Simulation summary

Q: What does r2SCAN give for a neutral missing platinum atom (V_Pt) in Pt3NiSi4 in P21/m, monoclinic (2e site (1.0, 0.25, 0.84), under Pt-rich conditions)?
A: The formation energy E_f is 1.7 eV.

Q: What does r2SCAN give for a neutral missing strontium atom (V_Sr) in Ir3Sr5O12 in P-62m, hexagonal (3f position, fractional coordinates 0.28, 0, 0, Sr-rich chemical potential)?
A: The formation energy E_f is 5.7 eV.

Q: What does r2SCAN+U give for a neutral missing cobalt atom (V_Co) in spinel Co3O4 (under Co-rich growth conditions, 8a site at x = 0.12, y = 0.12, z = 0.12)?
A: The formation energy E_f is 5.0 eV.

Task: estimate the r2SCAN result for a neutral missing oxygen atom (V_O) in monoclinic TaLaO4 in P21/c, monoclinic (4e site (0.16, -0.01, 0.14), under O-rich conditions).
Answer: formation energy E_f 6.5 eV

Task: estimate the r2SCAN result for a neutral missing arsenic atom (V_As) in α-Zn2BaAs2 in Pnma, orthorhombic (Wyckoff 4c, x = 0.48, y = 0.25, z = 0.66, arsenic-rich).
Answer: formation energy E_f 3.2 eV

Task: estimate the r2SCAN+rVV10 result for a neutral missing sulfur atom (V_S) in C8H8CdN6S2 in P21/c, monoclinic (μ_S at the S-rich limit).
Answer: formation energy E_f 1.3 eV

Q: What does r2SCAN+U give for a neutral missing iron atom (V_Fe) in NbFeO4 in C2/m, monoclinic (μ_Fe at the Fe-rich limit)?
A: The formation energy E_f is 8.4 eV.

Q: What does r2SCAN give for a neutral missing gadolinium atom (V_Gd) in CuGd2O4 in I4/mmm, tetragonal (μ_Gd at the Gd-rich limit)?
A: The formation energy E_f is 12.7 eV.

Q: What does r2SCAN give for a neutral Al vacancy in InAlP2 in I-42d (Al-rich) (remark: ends as P on Al's site beside a vacancy of P)?
A: The formation energy E_f is 4.9 eV.

Task: estimate the r2SCAN result for a neutral Zn vacancy in ZnSc4N2S in P-6m2 (Zn-rich).
Answer: formation energy E_f 1.1 eV

Task: estimate the r2SCAN result for a neutral missing silver atom (V_Ag) in ZnAgF3 in R-3, rhombohedral (μ_Ag at the Ag-rich limit).
Answer: formation energy E_f 1.3 eV

Q: What does r2SCAN give for a neutral missing magnesium atom (V_Mg) in cordierite (Al4Mg2Si5O18) (μ_Mg at the Mg-rich limit)?
A: The formation energy E_f is 10.5 eV.

Q: What does r2SCAN+U give for a neutral missing lanthanum atom (Va_La) in VFeLaCaO6 in Pc, monoclinic (μ_La at the La-rich limit)?
A: The formation energy E_f is 8.1 eV.

Q: What does r2SCAN give for a neutral missing tantalum atom (V_Ta) in TaLa3O7 in P-1, triclinic (Ta-rich growth, Wyckoff site 1b at x = 0, y = 0, z = 0.5)?
A: The formation energy E_f is 16.0 eV.

Q: What does r2SCAN give for a neutral missing yttrium atom (V_Y) in PdY2 in Pnma, orthorhombic (Wyckoff 4c, x = 0.01, y = 0.25, z = 0.17, yttrium-rich)?
A: The formation energy E_f is 1.6 eV.

Task: estimate the r2SCAN+rVV10 result for a neutral missing bismuth atom (V_Bi) in FeBiBa2Se5 in Pnma, orthorhombic (μ_Bi at the Bi-rich limit).
Answer: formation energy E_f 2.5 eV

Task: estimate the r2SCAN result for a neutral Zn vacancy in MgZn7Se8 in F-43m (site 4b at 0.5 0.5 0.5, Zn-rich).
Answer: formation energy E_f 3.9 eV

Q: What does r2SCAN give for a neutral missing aluminum atom (V_Al) in Al3Ir in P63/mmc, hexagonal (Wyckoff position 4f (1/3, 2/3, 0.58), Al-rich conditions)?
A: The formation energy E_f is -0.6 eV.

Task: estimate the r2SCAN result for a neutral Co vacancy in Y2CoIn8 in P4/mmm (Co-rich).
Answer: formation energy E_f 0.3 eV

Task: estimate the r2SCAN result for a neutral missing calcium atom (V_Ca) in Ca3SiO in Imma, orthorhombic (8g site at (0.25, 0.52, 0.25), under Ca-rich conditions).
Answer: formation energy E_f 1.4 eV

Task: estimate the r2SCAN+U result for a neutral Sr vacancy in Sr2CrSbO6 in C2/m (Sr-rich).
Answer: formation energy E_f 8.5 eV

Q: What does r2SCAN give for a neutral missing arsenic atom (V_As) in chalcopyrite GaAs0.5P0.5 in I-42d, tetragonal (μ_As at the As-rich limit)?
A: The formation energy E_f is 4.0 eV.

Task: estimate the r2SCAN result for a neutral missing germanium atom (V_Ge) in Ni7Ge in Fm-3m, cubic (μ_Ge at the Ge-rich limit).
Answer: formation energy E_f 2.5 eV

Q: What does r2SCAN+rVV10 give for a neutral missing indium atom (V_In) in wurtzite InSb (μ_In at the In-rich limit)?
A: The formation energy E_f is 2.2 eV.